Computed values

Task: estimate the r²SCAN+rVV10 result for Y5NiSb2 (space group Pnma).
Answer: average Y Bader charge 1.36 e, average Ni Bader charge -2.65 e and average Sb Bader charge -2.08 e

Task: estimate the DFT-r2SCAN result for Ba6Ti2Nb10Si8O51 (space group P1).
Answer: average Ba Bader charge 1.67 e, average Ti Bader charge 2.34 e, average Nb Bader charge 2.93 e, average Si Bader charge 3.34 e and average O Bader charge -1.39 e

Task: estimate the DFT-r2SCAN result for La2NiPt3Zn4 (space group P-4m2).
Answer: average La Bader charge 1.65 e, average Ni Bader charge -0.24 e, average Pt Bader charge -1.32 e and average Zn Bader charge 0.23 e

Q: What does r²SCAN+rVV10 give for C22H16Cl2N6O4 (space group P-1)?
A: The average C Bader charge is 0.46 e, the average H Bader charge is 0.19 e, the average O Bader charge is -1.19 e, the average N Bader charge is -1.32 e and the average Cl Bader charge is -0.19 e.

Task: estimate the DFT-r2SCAN result for HfTaCo (space group Ima2).
Answer: average Hf Bader charge 1.18 e, average Ta Bader charge 0.28 e and average Co Bader charge -1.47 e

Q: What does DFT-r2SCAN give for Sr2PtAmO6 (space group P21/c)?
A: The average Sr Bader charge is 1.62 e, the average Pt Bader charge is 1.62 e, the average Am Bader charge is 2.26 e and the average O Bader charge is -1.19 e.

Q: What does DFT-r2SCAN give for HfPd6Cu5 (space group Cmmm)?
A: The average Hf Bader charge is 1.83 e, the average Pd Bader charge is -0.44 e and the average Cu Bader charge is 0.17 e.

Task: estimate the DFT-r2SCAN result for Zr2RhCu (space group Amm2).
Answer: average Zr Bader charge 1.52 e, average Rh Bader charge -1.79 e and average Cu Bader charge -1.25 e

Task: estimate the r²SCAN+U result for NiPdUO6 (space group P42nm).
Answer: average Ni Bader charge 1.41 e, average Pd Bader charge 1.55 e, average U Bader charge 3.04 e and average O Bader charge -1.00 e

Q: What does r²SCAN+U+rVV10 give for Ca5MnCl12 (space group C2/m)?
A: The average Ca Bader charge is 1.59 e, the average Mn Bader charge is 1.46 e and the average Cl Bader charge is -0.79 e.

Task: estimate the r²SCAN+rVV10 result for Y8As3Se4 (space group C2/m).
Answer: average Y Bader charge 1.58 e, average As Bader charge -2.04 e and average Se Bader charge -1.64 e

Task: estimate the DFT-r2SCAN result for La3Sc4Ga4 (space group Immm).
Answer: average La Bader charge 1.18 e, average Sc Bader charge 1.24 e and average Ga Bader charge -2.13 e

Q: What does DFT-r2SCAN give for SrLaMg4Pt2 (space group Amm2)?
A: The average Sr Bader charge is 1.26 e, the average La Bader charge is 1.23 e, the average Mg Bader charge is 1.04 e and the average Pt Bader charge is -3.32 e.

Task: estimate the DFT-r2SCAN result for Ca5Pt2Ag2 (space group Cmce).
Answer: average Ca Bader charge 1.34 e, average Pt Bader charge -1.93 e and average Ag Bader charge -1.42 e

Q: What does r²SCAN+rVV10 give for GaC4N2H4Cl3 (space group C2/c)?
A: The average Ga Bader charge is 1.71 e, the average C Bader charge is 0.57 e, the average N Bader charge is -1.34 e, the average H Bader charge is 0.14 e and the average Cl Bader charge is -0.62 e.

Q: What does DFT-r2SCAN give for TaON (space group I41md)?
A: The average Ta Bader charge is 2.84 e, the average O Bader charge is -1.28 e and the average N Bader charge is -1.55 e.

Task: estimate the DFT-r2SCAN result for Fe4B3 (space group Pnma).
Answer: average Fe Bader charge 0.46 e and average B Bader charge -0.61 e

Task: estimate the r²SCAN+U result for double perovskite Sm2CoMnO6.
Answer: average Sm Bader charge 2.21 e, average Co Bader charge 1.41 e, average Mn Bader charge 1.97 e and average O Bader charge -1.30 e

Task: estimate the DFT-r2SCAN result for VPd8In2 (space group C2/m).
Answer: average V Bader charge 1.27 e, average Pd Bader charge -0.35 e and average In Bader charge 0.76 e

Task: estimate the DFT-r2SCAN result for Y2Co2Si2C (space group C2/m).
Answer: average Y Bader charge 1.70 e, average Co Bader charge -0.36 e, average Si Bader charge -0.66 e and average C Bader charge -1.37 e

Task: estimate the r²SCAN+rVV10 result for Cs2Au2P2S6 (space group C2/m).
Answer: average Cs Bader charge 0.83 e, average Au Bader charge 0.10 e, average P Bader charge 1.29 e and average S Bader charge -0.74 e

Q: What does DFT-r2SCAN give for Rh2Ir (space group I4/mmm)?
A: The average Rh Bader charge is 0.04 e and the average Ir Bader charge is -0.08 e.

Q: What does DFT-r2SCAN give for Ti4InGaC2 (space group P-6m2)?
A: The average Ti Bader charge is 1.50 e, the average In Bader charge is -0.83 e, the average Ga Bader charge is -0.96 e and the average C Bader charge is -2.11 e.

Q: What does DFT-r2SCAN give for Sc3InAl (space group Cmcm)?
A: The average Sc Bader charge is 1.05 e, the average In Bader charge is -1.55 e and the average Al Bader charge is -1.17 e.